NbGe, (001)-oriented film, thickness ~10 Å, Ta replacing the outermost Nb atoms by r2SCAN => work function φ 4.22 eV
NbAu2Ag (space group P4/mmm), (110) surface, 6.1 Å film by PBEsol => work function φ 4.69 eV
(110)-oriented ordered Ta0.6Nb0.4W surface (space group P2/m), 9.5 Å slab by r2SCAN+SOC => work function φ 3.99 eV
Rh3Al4 (space group R-3m), (0001) surface, 20.2 Å film by HSE12+SOC => work function φ 4.51 eV